Simulation summary

[DFT-r2SCAN] Ti4GeC2S [P-6m2, #187]: average partial charge on titanium by Bader partitioning = 1.60 e, average partial charge on germanium by Bader partitioning = -1.02 e, average partial charge on carbon by Bader partitioning = -2.04 e, average partial charge on sulfur by Bader partitioning = -1.29 e
[DFT-r2SCAN] Li3Y2ScS6 [C2/m, #12]: average partial charge on lithium by Bader partitioning = 0.91 e, average partial charge on yttrium by Bader partitioning = 2.02 e, average partial charge on scandium by Bader partitioning = 1.89 e, average partial charge on sulfur by Bader partitioning = -1.44 e
[DFT-r2SCAN] dimolybdenum nitride [Pmmn, #59]: average partial charge on molybdenum by Bader partitioning = 0.75 e, average partial charge on nitrogen by Bader partitioning = -1.49 e
[DFT-r2SCAN] CaIr3Ga4 [P4/mmm, #123]: average partial charge on calcium by Bader partitioning = 1.46 e, average partial charge on iridium by Bader partitioning = -1.31 e, average partial charge on gallium by Bader partitioning = 0.62 e
[r2SCAN+rVV10] CrSbTe3 [Pnma]: average partial charge on chromium by Bader partitioning = 1.00 e, average partial charge on antimony by Bader partitioning = 0.59 e, average partial charge on tellurium by Bader partitioning = -0.53 e
[DFT-r2SCAN] HfTi2V [P4/mmm, #123]: average partial charge on hafnium by Bader partitioning = -0.29 e, average partial charge on titanium by Bader partitioning = 0.53 e, average partial charge on vanadium by Bader partitioning = -0.78 e
[DFT-r2SCAN] FeNiPt2 [I4/mmm, #139]: average partial charge on iron by Bader partitioning = 0.91 e, average partial charge on nickel by Bader partitioning = 0.32 e, average partial charge on platinum by Bader partitioning = -0.62 e
[DFT-r2SCAN] SrGaF6 [Fm-3m, #225]: average partial charge on strontium by Bader partitioning = 1.77 e, average partial charge on gallium by Bader partitioning = 2.23 e, average partial charge on fluorine by Bader partitioning = -0.67 e
[r2SCAN+rVV10] La5Si2Sb2 [Cmce, #64]: average partial charge on lanthanum by Bader partitioning = 1.31 e, average partial charge on silicon by Bader partitioning = -1.63 e, average partial charge on antimony by Bader partitioning = -1.66 e
[DFT-r2SCAN] Sc3Mg2Rh [Cmmm]: average partial charge on scandium by Bader partitioning = 1.23 e, average partial charge on magnesium by Bader partitioning = -0.14 e, average partial charge on rhodium by Bader partitioning = -3.41 e
[DFT-r2SCAN] RaHf(AsO4)2 [C2/m, #12]: average partial charge on radium by Bader partitioning = 1.75 e, average partial charge on hafnium by Bader partitioning = 2.81 e, average partial charge on arsenic by Bader partitioning = 2.87 e, average partial charge on oxygen by Bader partitioning = -1.29 e
[r2SCAN+rVV10] InSb2Te [C2/m, #12]: average partial charge on indium by Bader partitioning = 0.58 e, average partial charge on antimony by Bader partitioning = -0.02 e, average partial charge on tellurium by Bader partitioning = -0.54 e